When Cs3WCl7 [P4/mbm] is calculated with r2SCAN+U+rVV10, the nearest-neighbour W–Cl distance is 2.38 Å and the nearest-neighbour Cs–Cl distance is 3.42 Å.
We ran DFT-r2SCAN on orthorhombic MnInHfS3 [Cmcm, orthorhombic] and found that its nearest-neighbour Mn–S distance is 2.38 Å, its nearest-neighbour Hf–S distance is 2.54 Å and its nearest-neighbour In–S distance is 3.02 Å.